Computed values

Formula  Space group  System  Functional  Result
MAX-phase V2GaC  -  substitutional arsenic on the gallium site, substituted fraction x = 1/8  GGA-PBEsol  density of states within about 0.4 eV of the Fermi level 0.591 states/eV per atom
MnFe3B4  Pmm2  neutral oxygen interstitial, 32-atom supercell  r²SCAN  density of states within about 0.4 eV of the Fermi level 0.436 states/eV per atom; spin polarisation near the Fermi level -21.77 %; net spin moment of the cell 31.92 μB; largest spin moment on one atom 2.399 μB
Y8SbTe4Se3  R-3m  neutral selenium vacancy, 32-atom supercell  GGA-PBEsol  density of states within about 0.4 eV of the Fermi level 0.513 states/eV per atom
ZrPtSi  P6_3mc  neutral platinum vacancy, 36-atom supercell  r²SCAN  density of states within about 0.4 eV of the Fermi level 0.239 states/eV per atom
Ti2Nb2Ge7Si  C2  neutral Nb vacancy (next to 8 Ge and 2 Si), 24-atom cell  r²SCAN  density of states within about 0.4 eV of the Fermi level 0.350 states/eV per atom
Hf3Ti5Si8  Pm  substitutional germanium on the silicon site (site 4 of 8), substituted fraction x = 1/16  GGA-PBEsol  density of states within about 0.4 eV of the Fermi level 0.368 states/eV per atom
HfTaSe  P4/nmm  substitutional niobium on the tantalum site, substituted fraction x = 1/8  rVV10  density of states within about 0.4 eV of the Fermi level 0.608 states/eV per atom
La2Pt3Zn2  P2_1/m  substitutional gallium on the zinc site, substituted fraction x = 1/8  optB88-vdW  density of states within about 0.4 eV of the Fermi level 0.526 states/eV per atom
Sr5Ga2Bi  I4/mcm  Sn substituting for Ga (site 2 of 2), 12.5% Sn  MGGAC  density of states within about 0.4 eV of the Fermi level 0.715 states/eV per atom
TiMo3S4Se4  P3m1  substitutional chlorine on the sulfur site (site 1 of 4), substituted fraction x = 1/16  HISS  density of states within about 0.4 eV of the Fermi level 0.133 states/eV per atom
CoPt7  Fm-3m  Ir substituting for Co, 1 in 4  GGA-PBEsol  density of states within about 0.4 eV of the Fermi level 1.415 states/eV per atom; spin polarisation near the Fermi level -19.26 %; largest spin moment on one atom 2.080 μB
Sr2Pt3AgSn4  P-4m2  neutral silver antisite on the platinum site (4-fold site), 30-atom supercell  r²SCAN  density of states within about 0.4 eV of the Fermi level 0.409 states/eV per atom
Hf2GaN  P6_3/mmc  neutral gallium interstitial, 32-atom supercell  GGA-PBEsol  density of states within about 0.4 eV of the Fermi level 0.324 states/eV per atom
AgSn2TeSe3  R-3m  neutral tin antisite on the tellurium site, 28-atom supercell  SCAN+rVV10  density of states within about 0.4 eV of the Fermi level 0.307 states/eV per atom
Ba2MgAu4Zn3  P-4m2  neutral Au vacancy (site 3 of 3), 30-atom cell  GGA-PBEsol  density of states within about 0.4 eV of the Fermi level 0.510 states/eV per atom
La3RhAg2In3  P31m  neutral silver vacancy, 27-atom supercell  HSE  density of states within about 0.4 eV of the Fermi level 0.752 states/eV per atom